Formula	Space group	Case	Functional	Remark	Result
Ga5AlP2As4	P3m1	-	HSE	-	calculated widest band gap in the vicinity of the Fermi level 1.562 eV; calculated HOMO-LUMO gap 1.562 eV
Ag5InF8	I-4	neutral Ag vacancy (11-fold site), 28-atom cell	r²SCAN	-	calculated widest band gap in the vicinity of the Fermi level 0.724 eV; calculated HOMO-LUMO gap 0.222 eV
Li2NbO3	C2/m	-	SCAN+rVV10	-	calculated widest band gap in the vicinity of the Fermi level 2.384 eV; calculated HOMO-LUMO gap 0.752 eV
FeTeO3F	P21/c	-	HSE	not the ground state	calculated widest band gap in the vicinity of the Fermi level 3.388 eV; calculated HOMO-LUMO gap 3.388 eV; largest atomic spin magnetic moment 4.167 μB